1. rearranged configuration of a-InGaZnO4 with surface OH after HCl adsorption at 0.9 molecules/nm², removal of one surface atom as H2O(g), lateral cell area of 1.16 nm²: HSE06//r2SCAN+rVV10 (remark: not checked against measurements; a rebuilt layer, which a real surface needn't reach; an upper bound; one patch of a glass that a learned potential made) removal energy at the easiest site found, with any ligands taken from the surface 0.79 eV
2. adsorbed COS on bare Ru(0001), 0.99 intact molecules per nm²: vdW-DF2 (remark: the same calculation in r2SCAN+rVV10 missed its lab check; at best metastable, as a reacted form is lower in r2SCAN+rVV10) Ead (negative values indicate attraction to the surface) -0.34 eV
3. gaseous BMeF⁺, singlet, cation of: fluoro(methyl)boron: ωB97X-D3(BJ) ZPVE 1.141 eV, harmonic wavenumber of the lowest-frequency vibration 327 cm⁻¹, harmonic wavenumber of the highest-frequency mode 3122 cm⁻¹
4. interstitial hydrogen near the interface between amorphous Al2O3 and the underlying amorphous SiO2, d = 2.1 Å from interface 1 into a-Al2O3, bonding: 1 O (q = +1), 2 Al (q = -1): HSE06 (remark: one site in one model; a metastable level; its depth differs with its charge; this method missed its lab check) thermodynamic charge-state transition energy (+1/0) measured from the valence band top of amorphous Al2O3 4.94 eV, energy from the +1/0 transition level up to the amorphous Al2O3 CBM 0.50 eV, thermodynamic charge-state transition energy (+1/0) measured from the valence band top of amorphous SiO2 5.46 eV, energy from the +1/0 transition level up to the amorphous SiO2 CBM 2.01 eV, thermodynamic charge-state transition energy (0/-1) measured from the valence band top of amorphous Al2O3 1.91 eV, energy from the 0/-1 transition level up to the amorphous Al2O3 CBM 3.52 eV
5. atomic H adsorbed on bare bixbyite Y2O3(111), surface concentration 0.52E14 cm-2: ωB97M-V//r2SCAN+rVV10 (remark: not checked against measurements; the program warned about an electronic state) Ead (negative values indicate attraction to the surface) -1.82 eV, ΔE_ads relative to ½ H2(g) 0.54 eV
6. Mo on Nb's site in amorphous NbN, mean over sites: r2SCAN (remark: not checked against measurements; a learned potential made the glass) substitution energy relative to bulk Mo and bulk Nb 1.36 eV
7. wurtzite GaN with Lu on 8.33% of the cation sites, stress-free, one quasi-random Ga44Lu4N48 cell, single domain: r2SCAN (remark: not checked against measurements) e33 0.97 C/m², e31 -0.45 C/m², e15 -0.27 C/m², piezoelectric stress constant e31,f of a clamped thin film -0.75 C/m²
8. amorphous SiO2 with 4.1 OH per nm², reaction [C2H3O2]* + HfCl4 → Cl* + [C2H3O2]HfCl3 at a full inhibitor layer of acetic acid (bound by AcOH + OH* → C2H3O2* + H2O; 3.4 per nm²), 1.45 nm² cell: HSE06-D3(BJ)//r2SCAN+rVV10 (remark: not checked against measurements; one patch of a glass that a learned potential made; the separated products may be too high; the slab has a lower form) reaction energy from the separated reactants to the separated products 0.09 eV
9. bare monoclinic HfO2(001), ordered monolayer of the sulfonic acid C4H10O3S (R-SO3H → RSO3* + H*, R = butyl, H* on a surface anion), 3.79 molecules per nm², 1 per cell: rev-vdW-DF2 (remark: this kind of calculation missed its lab check) monolayer height, measured from the uncoated surface's highest atom to the molecules' highest atom with H omitted 5.6 Å
10. a-InGaZnO (In:Ga:Zn = 1:2:1), O atom (neighbours Ga at 1.82 Å (which has 4 O), In at 2.11 Å (5 O), In at 2.14 Å (4 O); 3.98 Å from the defect) at an O vacancy holding one H (charge 0; as H on metal; the missing O was bonded to 1 In, 1 Ga and 1 Zn; nearest metals Ga at 1.8 Å, In at 2.1 Å, Zn at 2.5 Å, Ga at 2.9 Å and Zn at 3.1 Å): r2SCAN (remark: not checked against measurements; a learned potential made the glass; it may ionize in a larger cell; this form is never the stable one in HSE06) one-third of the trace of the ¹⁷O hyperfine tensor -104 MHz, principal ¹⁷O hyperfine coupling constant of smallest magnitude -96.0 MHz, principal ¹⁷O hyperfine coupling constant of intermediate magnitude -96.0 MHz, ¹⁷O HFC tensor principal value of greatest magnitude -121 MHz
11. BI3/hydroxylated α-Al2O3(0001), bridging OH density 15.3 nm⁻², 0.73 intact molecules per nm²: RPBE-D3//r2SCAN+rVV10 (remark: not checked against measurements; a bond of the surface opens) Ead (negative values indicate attraction to the surface) -1.57 eV
12. single Y adatom on a defect-free, free-standing h-BN monolayer, relaxed adsorption geometry: r2SCAN+rVV10 (remark: this method missed its lab check) distance from the sheet's mid-plane 2.36 Å
13. orthorhombic tantalum(V) nitride in Cmcm, #63, Mo in an interstitial position (Mo_{i}): r2SCAN with HSE06 band edges (remark: a lower state may be missing; such peaks were too low in GaN) emission maximum assuming radiative hole capture by a center of charge +2 1.05 eV
14. a-InGaZnO (In:Ga:Zn = 1:1:4), O atom (bonded to 1 Ga and 2 Zn; to 1 In, 1 Ga and 2 Zn without the defect; 3.85 Å from the defect) at an O vacancy holding two H (charge +2; as one H on metal and a hydroxyl; the missing O was bonded to 4 Zn; nearest metals Zn at 2.0 Å, Zn at 2.3 Å, Zn at 2.3 Å, Zn at 2.3 Å and Zn at 3.5 Å): r2SCAN (remark: not checked against measurements; a learned potential made the glass; without the cell's charged background, about 0.2 eV higher per unit of positive charge; with the core hole its sign may differ) ΔEB(O 1s, initial state) with respect to the pristine-film O average -0.42 eV, initial-state contribution to the O 1s binding energy shift, referenced to the same atom with no defect present -0.17 eV
15. gas-phase dissociation TiCl(OMe)2⁺ → Ti(OMe)2⁺ + Cl: ωB97M-V//ωB97X-D3(BJ) (remark: not checked against measurements) fragmentation energy at 0 K 3.73 eV
16. a-InGaZnO (In:Ga:Zn = 2:1:3), O atom (bonded to 2 In and 2 Zn at 1.94 to 2.32 Å) (the lower in coupling of 2 such), quenched, defect-free, sample ID 2: r2SCAN (remark: such values missed their lab check; a learned potential made the glass) C_Q (e²qQ/h) of ¹⁷O -1.87 MHz, quadrupolar asymmetry parameter ηQ 0.55